Simulation summary

added fluorine atom in amorphous W₄N, averaged over the simulated samples; DFT-r2SCAN (remark: not checked against measurements; a most stable site has a host atom moved to another place, and a lower one may have been missed; the glass itself settled at a site, which makes this unsure; a cell of the glass isn't fully settled; a learned potential made the glass); zero-point correction to the solution energy at the most stable site from F₂ gas 0.03 eV
amorphous phase of In-Ga-Zn-O with 2:3:1 cation stoichiometry, O atom (bonded to 1 In, 1 Ga and 1 Zn; 2.80 Å from the defect) at an O vacancy holding two H (charge +2; as one H on metal and a hydroxyl; the missing O was bonded to 1 In and 2 Ga; nearest metals Ga at 1.9 Å, In at 1.9 Å, Ga at 3.1 Å, Ga at 3.2 Å and Ga at 3.6 Å); HSE06 on r²SCAN geometries (remark: such values missed their lab check; a learned potential made the glass; includes a lasting rearrangement of the glass); ¹⁷O NMR quadrupolar coupling parameter C_Q 5.48 MHz
amorphous phase of In-Ga-Zn-O with 2:1:2 cation stoichiometry, O atom (bonded to 3 In and 1 Ga; 3.29 Å from the defect) at an O vacancy (charge 0; the missing O was bonded to 2 In and 1 Ga; nearest metals In at 1.5 Å, In at 2.0 Å, Ga at 2.1 Å, Ga at 3.2 Å and Zn at 3.4 Å); DFT-r2SCAN (remark: not checked against measurements; a learned potential made the glass; with the core hole its sign may differ); ΔEB(O 1s, initial state) with respect to the pristine-film O average -0.45 eV; O 1s BE shift (initial state only, same atom, defective minus pristine) -0.33 eV
amorphous In2O3, O atom (bonded to 4 In; 2.83 Å from the defect) at interstitial H (charge -1; as a hydroxyl; nearest metals In at 2.6 Å, In at 2.7 Å, In at 2.9 Å, In at 3.2 Å and In at 3.2 Å); HSE06 on r²SCAN geometries (remark: such values missed their lab check; a learned potential made the glass; metals trap two of the electrons, and in HSE06 such forms are almost never as stable as charge +1; includes a lasting rearrangement of the glass); ¹⁷O NMR quadrupolar coupling parameter C_Q 3.45 MHz
carbon diffusion from below toward the Ru(101̄1) surface, 1.5 C atoms/nm², from the lowest-energy site at a depth of 2.15–4.3 Å to the lowest-energy site within 2.15 Å below the surface; BEEF-vdW on rescaled rev-vdW-DF2 geometries (remark: the same calculation in rev-vdW-DF2 missed its lab check); overall activation barrier Ea (not ZPE-corrected) 1.52 eV
interstitial O near the interface of orthorhombic Hf0.5Zr0.5O2(100) on amorphous SiO2, 0.2 Å into the orthorhombic Hf0.5Zr0.5O2 from interface 1, bonded to 1 Hf + 2 Zr at charge +1, bonded to 1 Hf + 2 Zr at charge -2; HISS (remark: one site in one model; shallow levels aren't counted; the defect moves or rebonds away from this site); equilibrium defect charge state for EF at the orthorhombic Hf₀.₅Zr₀.₅O₂ VBM 1 e; thermodynamically stable charge state at EF = E_CBM of orthorhombic Hf₀.₅Zr₀.₅O₂ -2 e
splitting of surface-bound SiH₃Cl into adsorbed SiH₂Cl and one hydrogen adatom on the silicon-terminated (112) face of tetragonal WSi₂ precovered with 8.0 chlorine atoms per square nanometer, 1.24 nm² surface supercell; rev-vdW-DF2 (remark: this method missed its lab check on clean surfaces' barriers; the layer has a lower arrangement that the search missed; the surface itself rearranges; the layer rearranges into a higher form than its reference, and a lower one may exist; may include a further rebuilding of the surface); transition-state energy referenced to the vapor-phase reactant 1.08 eV
MgZnSe2 (space group P-4m2), Cu on Zn's site, an ordered alloy; r²SCAN+rVV10 with HSE06 band edges (remark: less sure for a partly filled d or f shell; the host's gap may be too narrow; this method missed its lab check); trap level Et − Ev (+/0) 0.38 eV; trap depth Ec − Et (+/0) 2.57 eV; trap level Et − Ev (0/-) 1.14 eV; trap depth Ec − Et (0/-) 1.81 eV
reconstructed amorphous Al₂O₃ with OH, recoil ejection of Al from the surface, 1.11 nm² slab at 0 K, Al launched at 20.33 eV along the outward normal from 3.04 Å below the top atom, 4 bonds to substrate O, single run; r²SCAN molecular dynamics (remark: a learned potential made the glass); sphere-integrated magnetic moment on the Al after 42.95 fs 0.00 μB; sphere-integrated magnetic moment on the Al after 53.45 fs 0.00 μB; sphere-integrated magnetic moment on the Al after 64.81 fs 0.01 μB; sphere-integrated magnetic moment on the Al after 78.26 fs 0.04 μB
Ru diffusion along the coincidence interface of Ir(111) with Ti-terminated TiN(111), matched at 16:13 surface cells, rotated by 13.9°, TiN strained by 0.8% and 0.8%; RPBE (remark: the same calculation in r2SCAN missed its lab check; an idealized interface; metastable, as the host can rebuild around the defect; not relaxed in its magnetic state); activation energy in the easiest direction minus the bulk value -0.46 eV; lowest grain-boundary diffusion activation energy relative to bulk, including the segregation energy -0.43 eV
clean Rh(111), ordered monolayer of the alcohol C4H10O (R-OH → RO* + ½ H2, R = butyl), Γ = 4.02 molecules nm⁻², 1/cell; rev-vdW-DF2 (remark: this kind of calculation missed its lab check; such changes were mostly too negative); work-function modification Δϕ due to the coating -2.04 eV
solid CaF₂ (space group Fm-3m), etch reaction CaF2(s) + 2 PMe3(g) → CaF2(PMe3)2(g); RPBE//r²SCAN+rVV10 (remark: only r2SCAN+rVV10 has a lab check's verdict); energy of the overall reaction per atom removed 2.08 eV
MoF₅(ads) → MoF₄(ads) + F(ads) on Mo(110) at a CO precoverage of 10.7 nm⁻², 1.12 nm² surface supercell; harmonic transition-state theory on RPBE//rev-vdW-DF2 (remark: any barrier to entering the layer is left out; may be too fast, as any rise to the separated fragments isn't counted); log10 of the reactive sticking probability at 300 °C, assuming no blocking by the layer -15.2
a-In-Ga-O (cation ratio In:Ga = 2:1), O atom (bonded to 3 In and 1 Ga; 3.69 Å from the defect) at an O vacancy holding one H (charge -1; as H on metal; the missing O was bonded to 1 In and 2 Ga; nearest metals In at 1.5 Å, Ga at 2.1 Å, Ga at 2.1 Å, In at 3.2 Å and Ga at 3.4 Å); DFT-r2SCAN (remark: such values missed their lab check; a learned potential made the glass; the structure isn't a minimum in HSE06; it may ionize in a larger cell; metals trap two of the electrons, and in HSE06 such forms are almost never as stable as charge +1); ¹⁷O NMR quadrupolar coupling parameter C_Q 2.67 MHz; quadrupolar asymmetry parameter ηQ 0.83
Si vacancy near the interface of HfO₂/SiO₂ on Si₀.₇₅Ge₀.₂₅(001) pseudomorphically strained to Si, d = 7.3 Å from interface 4 on the Si₀.₇₅Ge₀.₂₅ side, lower Si₀.₇₅Ge₀.₂₅ (001) face contacting SiO₂, 1×Ge + 3×Si coordination; DFT-HSE06 (remark: one site in one model; shallow levels aren't counted; a nearby site is lower; a lower state of another sort isn't counted; includes a wider rearrangement of the stack; the carrier is trapped on other atoms nearby); preferred charge state in the p-type limit (Fermi level at the Si₀.₇₅Ge₀.₂₅ VBM) 1 e; stable charge state for the Fermi level at the Si₀.₇₅Ge₀.₂₅ conduction band minimum -2 e
wurtzite gallium nitride (space group P6₃mc, hexagonal), Mn(Ga)–Fᵢ center, charge 0, spin 3/2, about Cs symmetry, nucleus: F with 1 Mn at 1.82 Å and 2 Ga at 2.04 Å, part of the defect, 1.82 Å from the atom with the most spin; PBEsol on HSE06 geometries (remark: in a test radical the isotropic part was over 25% off the all-electron value); isotropic ¹⁹F hyperfine coupling constant 13.4 MHz; anisotropic ¹⁹F hyperfine constant b (A∥ = a + 2b) -8.60 MHz
amorphous In-Ga-Zn oxide (In:Ga:Zn = 2:1:1), Ga atom (bonded to 4 O; 3.04 Å from the defect) at an O vacancy with one H 2.3 Å away (charge -1; as H on metal; the missing O was bonded to 1 In and 2 Ga; the metals nearest to the vacant site are Ga at 1.7 Å, In at 1.7 Å, Ga at 2.2 Å, Zn at 3.2 Å and In at 3.2 Å); DFT-r2SCAN (remark: not checked against measurements; a learned potential made the glass; it may ionize in a larger cell; metals trap two of the electrons, and in HSE06 such forms are almost never as stable as charge +1; without the cell's charged background, about 0.2 eV higher per unit of positive charge; with the core hole its sign may differ); ΔEB(Ga 1s, initial state) with respect to the pristine-film Ga average 0.20 eV; Ga 1s BE shift (initial state only, same atom, defective minus pristine) 0.15 eV
the reaction NiCp(NO)* → Ni(Cp)* + NO* on Si-terminated NiSi2(111) precovered with 15.6 Si per nm², 1.15 nm² cell; RPBE//rev-vdW-DF2 (remark: this method puts whole depositions too far uphill; the surface itself rearranges); reaction energy for separately adsorbed reactants and products 0.07 eV
aluminum arsenide (space group F4̄3m, cubic), substitutional S on the As site at the Al-core 90° Shockley partial, Burgers vector 1/6⟨112⟩, line along ⟨110⟩, glide plane (111), core structure: glide set, with the double-period reconstruction, one defect per 16.1 Å of line; dielectric-dependent r²SCAN hybrid on r²SCAN geometries (remark: the same calculation in r2SCAN missed its lab check in Si; includes the potential of a charged line, which depends on the cell); binding energy to the dislocation in charge state +1 (positive = attractive) 0.70 eV
PF3 adsorbed on Si-terminated MnP-type RhSi(011) (axes b < a < c) precovered with 15.2 Si per nm², 1.58 nm² cell; optB88-vdW//rev-vdW-DF2 (remark: the same calculation in rev-vdW-DF2 missed its lab check on clean surfaces); energy of adsorption (negative = exothermic) -0.40 eV
bismuth oxyselenide (space group I4/mmm, tetragonal), (101) slab, anti-ThCr2Si2-type structure, 18.6 Å slab, relaxed in the 1×1 cell, cut between atomic planes 1.10 Å apart, with Bi outermost on both sides, for the O atom 0.18 Å below the outermost atom; DFT-r2SCAN; z − z_bulk (z along the outward surface normal) -0.02 angstrom; in-plane displacement from the bulk position 0.38 angstrom; net Bader charge -1.21 e; minimum O-Bi distance 2.153 angstrom
fully F-covered Si(111) (one terminal F per top Si), surface F atom (bonded to B of the adsorbate; 2.7 Å above the adsorbate-free surface's top heavy atom) beside reacted BCl3 (split into BCl2F (with F from the slab, with no bond to the surface) and Cl (on Si)), adsorption density 0.87 nm⁻²; r²SCAN on r²SCAN+rVV10 geometries (remark: an idealized termination; other products may be lower); Bader charge on F in the ground state -0.82 e; Q_Bader of F (final state, incl. core-hole charge) -0.01 e
amorphous phase of In-Ga-Zn-O with 1:2:1 cation stoichiometry, Ga atom (bonded to 4 O; 3.66 Å from the defect) at an O vacancy (charge 0; the missing O was bonded to 1 In, 1 Ga and 1 Zn; nearest metals In at 1.3 Å, Ga at 1.7 Å, Zn at 3.2 Å, In at 3.4 Å and Zn at 3.5 Å); LAK on r²SCAN geometries (remark: such values missed their lab check; a learned potential made the glass; includes a lasting rearrangement of the glass); C_Q(⁷¹Ga) 14.3 MHz
aqueous conversion of [Fe(C4H5NO4)(H2O)3]⁺ (distorted octahedral, sextet, ligand bound by 1 amine N and 2 carboxyl O) to [Fe(C4H5NO4)(H2O)4]⁺ (capped trigonal prismatic, sextet, ligand bound by 1 amine N and 2 carboxyl O), balanced by liquid water; ligand, in any protonation state: iminodiacetate; LC-ωPBE-D3(BJ)/SMD//B3LYP-D4 with no outer waters (remark: not checked against measurements); ΔG° at 25 °C 32.1 kJ mol⁻¹